First-principles data

r²SCAN predicts that an H-containing Si vacancy near the interface of Si3N4 on (001) Si (1.2 Å into the Si from interface 1) (remark: one site in one model; includes a wider rearrangement of the stack; its rebonding leaves an atom further out short of a bond; not checked against measurements) has a binding energy (positive if bound) relative to interstitial H 8.5 Å into the Si (Fermi level at the VBM of Si) of 2.32 eV.